Formula; Space group; Method; Remark; Harmonic mean of the directional hole effective masses [m_e]
ZrSn₂S₃Se₃; P3m1; rev-vdW-DF2; doubtful: the gap is so narrow that the bands may be inverted; 0.268
NaLaZr₂O₆ (sodium lanthanum zirconium oxide); I4̄2m; mBJ; -; 1.624